First-principles data

compound, space group, system, method, remark, result
CsCl, Pm-3m, "(110) slab, film 11.2 angstroms in thickness", LDA, -, mean distance to the nearest neighbour 3.403 Å; distance between the film's outermost nuclei 8.373 Å; shortest distance between two atoms 3.398 Å
MnFeCoNi, Pmm2, "(110) surface, 4.0 Å film", GGA-PBEsol, doubtful, mean distance to the nearest neighbour 2.316 Å; distance between the film's outermost nuclei 2.903 Å; shortest distance between two atoms 2.247 Å
SrCaZn₄P₄, C2/m, "(010) slab, film 8.0 angstroms in thickness", r²SCAN, -, mean distance to the nearest neighbour 2.486 Å; distance between the film's outermost nuclei 6.267 Å; shortest distance between two atoms 2.332 Å
Fe₃Co₂Pt, P2/m, "(100) slab, film 19.0 angstroms in thickness", GGA-PBE, -, mean distance to the nearest neighbour 2.456 Å; distance between the film's outermost nuclei 16.90 Å; shortest distance between two atoms 2.340 Å
zinc-blende GaSb, F-43m, "(110) surface, 6.6 Å film", GGA-PBE, -, mean distance to the nearest neighbour 2.684 Å; distance between the film's outermost nuclei 4.903 Å; shortest distance between two atoms 2.671 Å
ScFeCl₆, R3, "isolated sheet, 1 monolayer", rev-vdW-DF2, -, mean distance to the nearest neighbour 2.408 Å; height between the outermost atoms 2.797 Å; lattice constant a 6.197 Å
MgSiN₂, P3m1, "(11-20) slab, film 9.3 angstroms in thickness", GGA-PBEsol, -, mean distance to the nearest neighbour 1.767 Å; distance between the film's outermost nuclei 8.371 Å; shortest distance between two atoms 1.630 Å
Zn₂NCl, R3m, "isolated sheet, 2-layer-thick film", PBE+D3(BJ), -, mean distance to the nearest neighbour 2.056 Å; height between the outermost atoms 10.01 Å; mean spacing of the layers 6.513 Å